First-principles data

HSE06 gives an In atom occupying a Sb lattice site in zirconium platinum antimonide Zr<sub>6</sub>PtSb<sub>2</sub> in #157 (1 in every 12 substituted) a density of states within about 0.4 eV of the Fermi level of 0.534 states/eV per atom.
HISS predicts that a (100)-oriented surface of NiCu<sub>3</sub> intermetallic in #139 (t<sub>film</sub> = 7.1 Å) (remark: doubtful) has a density of states within about 0.2 eV of the Fermi level of 0.190 states/eV per atom.
r²SCAN gives a Hf atom occupying a Zr lattice site in ZrAuZn<sub>4</sub> intermetallic in #191 (1 in every 6 substituted) a lattice constant a of 4.296 Å, a lattice constant c of 5.981 Å, a mean distance from the doped site to its 14 nearest neighbours of 2.912 Å and a change in volume per atom of -0.207 %.
HSE06 gives a neutral Au vacancy (site 5 of 5) in PtAu15 in P-6m2 (32-atom cell) a density of states within about 0.4 eV of the Fermi level of 0.273 states/eV per atom.
r²SCAN+D3(BJ) gives As<sub>8</sub>Se<sub>3</sub> in #166 a density of states within about 0.4 eV of the Fermi level of 0.101 states/eV per atom.
r²SCAN+rVV10 predicts that the scandium thallium sulfide ScTl<sub>5</sub>S<sub>4</sub> in #12 has a formation energy of -0.92 eV per atom.
r²SCAN+D3(BJ) predicts that a freestanding sheet of CuS<sub>2</sub>C<sub>2</sub>O<sub>6</sub>F<sub>6</sub> in #2 (1-layer) has a hole mass (harmonic mean over directions) of 2.666 m_e and a largest spin moment on one atom of 0.756 μB.
r²SCAN predicts that TiCr2O6 in P-31m has a volume of 9.7 Å³ per atom.